{"compound": "Ge(111) with one H on each top Ge atom", "system": "etch step Br2(g) → Br (on a further Ge and a further Ge) + Br (on a further H), with the surface's Ge-Ge and Ge-H parted, which frees HBr (the first reaction of Br2 near the Ge-Ge back bond of (*Ge)GeBr3; once the site has reacted with 2 HBr), periodic surface cell, 1.25 nm² in area", "method": "HSE06-D3(BJ)//r²SCAN+rVV10", "remark": "r2SCAN+rVV10 missed its lab check on barriers; a lower path may exist; another bond may react more easily; the saddle may be that of another motion", "intrinsic activation energy (relative to the adsorbed reactant) [eV]": 1.11, "energy of the TS referenced to the separated reactants [eV]": 0.61, "barrier height for the reverse reaction [eV]": 0.55, "highest overall barrier between any state and a later state on the energy profile [eV]": 1.11}
{"compound": "cubic yttrium(III) oxide", "system": "Al-vacancy pair (Al_Y–V_Y), charge -3, on the Y site with 6 O at 2.28 Å and the Y site with 6 O at 2.25 to 2.33 Å, atom: O with 3 Y at 2.14 to 2.25 Å, 2.6 Å from the defect", "method": "r²SCAN ΔSCF", "remark": "such values missed their lab check", "O 1s BE shift vs. pristine crystal [eV]": -1.46, "initial-state component of the oxygen 1s XPS chemical shift, referenced to the defect-free host [eV]": -1.46, "final-state contribution to the O 1s core-level shift relative to the perfect crystal [eV]": 0.00}